hydroxylated α-cristobalite SiO₂(101) (single silanols, 4.9 OH/nm²), reaction O-AlMe(OiPr)* + H2O2 → O-Al(OMe)(OiPr)* + H2O (oxidant's insertion; following O-H* + AlMe2(OiPr) → O-AlMe(OiPr)* + CH4; the grafted Al is bonded to one O and one OH of the surface), 1.63 nm² supercell / transition-state theory on HSE06-D3(BJ)//r2SCAN+rVV10 (remark: not checked against measurements) / log10 of the rate constant of crossing the barrier in s⁻¹ (from the adsorbed state, 300 °C): 0.7 / log10 of the rate constant of crossing the barrier in s⁻¹ (from the adsorbed state, 400 °C): 2.8
slab of Pca2_1 Hf₀.₅Zr₀.₅O₂(111) in contact on both sides with the (111) surface of short-circuited rhodium electrodes, 6 cation planes thick, ordered alloy, fcc Rh strained to fit the film, abrupt single-domain model, polarization counted from cubic fluorite, with 1/2 N added for each outermost cation at its top interface, polarized away from the top interface / RPBE on r2SCAN+rVV10 geometries (remark: not checked against measurements; includes any change in the interface's reconstruction) / energy change from the stoichiometric interface (relative to N2 at 0 K, uncorrected): 0.47 eV per N added
F-adlayer-covered stepped Mo(321), F areal density 10.8 atoms nm⁻² / RPBE on rescaled rev-vdW-DF2 geometries (remark: the same calculation in rev-vdW-DF2 missed its lab check on pure metals) / mean adsorption energy per F atom (F taken from gaseous HF minus ½ H2, negative if exothermic): -1.27 eV
the reaction Si2H6* → SiH3SiH2* + H* on Co/Si-terminated CoSi(100) precovered with 1.9 (EtCp) per nm², 1.56 nm² cell / harmonic transition-state theory on RPBE//rev-vdW-DF2 (remark: it may split as it lands) / log10 of the forward rate constant in s⁻¹ (200 °C): 9.6 / log10 of the forward rate constant in s⁻¹ (300 °C): 10.3 / log10 of the forward rate constant in s⁻¹ (400 °C): 10.7
non-crystalline In-Ga oxide of metal composition In:Ga = 2:1, O atom (bonded to 2 In and 1 Ga; to 3 In and 1 Ga without the defect; 2.80 Å from the defect) at an O vacancy (charge +2; the missing O was bonded to 1 In and 2 Ga; nearest metals Ga at 2.6 Å, In at 2.7 Å, In at 2.9 Å, Ga at 2.9 Å and Ga at 3.5 Å) / HSE06 on r2SCAN geometries (remark: such values missed their lab check; a learned potential made the glass; includes a lasting rearrangement of the glass) / quadrupole coupling C_Q of ¹⁷O: 5.22 MHz
wurtzite GaN (P63mc), Ca on Ga's site next to a vacancy of Ga, net spin 1 μB at charge -1 and 2 μB at charge -2, in a metastable form at charge -2 / HISS (remark: one charge is never the lowest (negative U); the pair isn't bound at some charges) / mass-weighted displacement ΔQ between the charge states (-1/-2): 3.23 amu^½ Å / largest displacement of an atom between the charge states (-1/-2): 0.33 Å
AlCl4 adsorbed on Al/Cu-terminated θ-CuAl2(101) / rev-vdW-DF2 (remark: some starts fell apart, so it may be short-lived) / net Bader charge on the adsorbate: -0.92 e / work function change on adsorption (one adsorbate per 1.41 nm²): 0.55 eV / highest harmonic wavenumber of the adsorbate: 558 cm-1
monoclinic HfO2(010) between TiN(001) electrodes with 7.5 more O per nm², added Ti atom (bonded to 6 O at 1.92 to 2.05 Å; 2.9 Å into the monoclinic HfO2(010) from the electrode's outer plane) at Ti on Hf's site (2.9 Å into the monoclinic HfO2(010) from the electrode's outer plane) in a stack / r2SCAN ΔSCF (remark: atoms' shifts narrowly missed their lab check; one small model of the interface; a final state screened by an electron from the metal, up to 1 eV under the poorly screened one) / core-level Ti 2p3/2 binding energy (from the Fermi level, calibrated to one measured line): 456.97 eV / core-level Ti 2p binding-energy shift (relative to the mean line inside the electrode without the defect): 1.83 eV